* In3AgSb2Te2 (space group P-4m2, no. 115): r2SCAN calculated energy gap between occupied and unoccupied states 0.058 eV
* InZr2Mg (space group I4/mmm, no. 139): PET-OMat-S (machine-learned potential) VRH shear modulus G 31.67 GPa, Young's modulus (Voigt–Reuss–Hill average) 83.37 GPa, C11 111.9 GPa, C12 44.00 GPa, C13 69.75 GPa, C33 91.00 GPa